Computed values

compound & system & theory & remark & result \\
\hline
bare Si(100) p(2×2) surface with tilted dimers & C atom (bonded to 3 H and Si; one of 3 alike) of intact adsorbed SiHMe3, coverage 0.85 per nm² & r2SCAN+rVV10 & - & bond length C-H 1.09 Å; bond length C-Si 1.85 Å; height above the adsorbate-free surface's top heavy atom 2.4 Å \\
amorphous SiO$_{2}$ bearing 4.1 OH groups per square nanometer & C atom (in C2H6Si; bonded to 3 H and Si; one of 2 alike) of the adsorbed product of the step O-H* + O-SiMe2(NMe2)* → (O)2SiMe2* + HNMe2 (earlier: SiMe2(NMe2)2 binds at O-H and loses NMe2 as HNMe2), coverage 0.69 per nm² & r2SCAN+rVV10 & one small patch, and a learned potential made the glass; the surface is metastable, as it has a lower form; the product may have lower forms & bond length C-H 1.09 Å; bond length C-Si 1.85 Å; height above the adsorbate-free surface's top heavy atom 1.9 Å \\
adsorbate-free Mo(110) & C atom (bonded to H and 2 C; one of 2 alike) of intact adsorbed MgCp2, coverage 0.89 per nm² & r2SCAN+rVV10 & partly dissociated, with a bond stretched by over 18% & bond length C-H 1.08 Å; shortest bond length C-C 1.38 Å; longest bond length C-C 1.43 Å; height above the adsorbate-free surface's top heavy atom 3.4 Å \\
amorphous Al2O3 with 7.2 OH per nm² & C atom (in CHO2; bonded to H and 2 O) of reacted HCOOH (split into CHO2 (on Al) and H (on O)), coverage 0.90 per nm² & r2SCAN+rVV10 & one small patch, and a learned potential made the glass; the surface is metastable, as it has a lower form; other products may be lower & bond length C-H 1.10 Å; shortest bond length C-O 1.24 Å; longest bond length C-O 1.27 Å; height above the adsorbate-free surface's top heavy atom 1.1 Å \\
bare Ru(0001) & C atom (bonded to H and 2 O) of intact adsorbed HCOOH, coverage 0.99 per nm² & r2SCAN+rVV10 & at best metastable, as a reacted form is lower & bond length C-H 1.09 Å; shortest bond length C-O 1.23 Å; longest bond length C-O 1.30 Å; height above the adsorbate-free surface's top heavy atom 3.1 Å \\
clean monoclinic HfO$_{2}$($\bar{1}$11) surface & C atom (bonded to H, 2 C and Ru; one of 7 alike) of intact adsorbed Ru(EtCp)2, coverage 0.76 per nm² & r2SCAN+rVV10 & - & bond length C-H 1.08 Å; bond length C-C 1.43 Å; bond length C-Ru 2.18 Å; height above the adsorbate-free surface's top heavy atom 5.6 Å \\